Formula & System & Functional & Remark & ICOHP averaged over the bonds from added H in a face-centred cubic (fcc) hollow to its 3 Rh neighbours [eV] & Bond order (ICOBI) averaged over the bonds from added H in a face-centred cubic (fcc) hollow to its 3 Rh neighbours \\
\hline
Rh(111) surface carrying 12.1 adsorbed hydrogen atoms per nm², with no termination before adsorption & 0.75 nm² slab cell & r2SCAN+rVV10 & from a provisional projection; its electronic state is in doubt; r2SCAN+rVV10's magnetism here may be an artefact & -1.63 & 0.24 \\